Computed values

r2SCAN+rVV10 shifted to the HSE06 gap predicts that IrTe2Cl [R3m] has a refractive index at long wavelengths of 3.24, an electronic permittivity of 10.5, a refractive index at 589 nm of 4.61, a birefringence at long wavelengths of 0.389, a birefringence at 589 nm of 1.029 and an onset of direct absorption at 1 per μm of 1.73 eV. r2SCAN+U shifted to the HSE06 gap predicts that Ni6OF11 [Cm] has a refractive index at long wavelengths of 1.61, an electronic permittivity of 2.60, a refractive index at 589 nm of 1.65, a birefringence at long wavelengths of 0.090, a birefringence at 589 nm of 0.120 and a Abbe number of 21. r2SCAN+rVV10 shifted to the HSE06 gap predicts that Ag2CdBr2Cl2 [Pmn21] has a refractive index at long wavelengths of 1.93, an electronic permittivity of 3.71, a refractive index at 589 nm of 1.98, a birefringence at long wavelengths of 0.075, a birefringence at 589 nm of 0.091 and a Abbe number of 19. r2SCAN shifted to the HSE06 gap predicts that CaTiTeO6 [P312] has a refractive index at long wavelengths of 1.94, an electronic permittivity of 3.78, a refractive index at 589 nm of 1.99, a birefringence at long wavelengths of 0.132, a birefringence at 589 nm of 0.147 and a Abbe number of 30. r2SCAN shifted to the HSE06 gap predicts that V4Co5As5 [I-4] has a refractive index at long wavelengths of 4.29, an electronic permittivity of 18.4, a refractive index at 589 nm of 5.93, a birefringence at long wavelengths of 0.012, a birefringence at 589 nm of 0.122 and an onset of direct absorption at 1 per μm of 1.94 eV. r2SCAN shifted to the HSE06 gap predicts that K4ReO5 [I4] has a refractive index at long wavelengths of 1.82, an electronic permittivity of 3.31, a refractive index at 589 nm of 2.13, a birefringence at long wavelengths of 0.135, a birefringence at 589 nm of 0.432 and an onset of direct absorption at 1 per μm of 2.17 eV. r2SCAN shifted to the HSE06 gap predicts that Sr3B6O11F2 [P21] has a refractive index at long wavelengths of 1.61, an electronic permittivity of 2.59, a refractive index at 589 nm of 1.62, a birefringence at long wavelengths of 0.039, a birefringence at 589 nm of 0.040 and a Abbe number of 88. r2SCAN shifted to the HSE06 gap gives K4ZnSi2O7 [P-1] a refractive index at long wavelengths of 1.56, an electronic permittivity of 2.43, a refractive index at 589 nm of 1.57, a birefringence at long wavelengths of 0.039, a birefringence at 589 nm of 0.042 and a Abbe number of 55.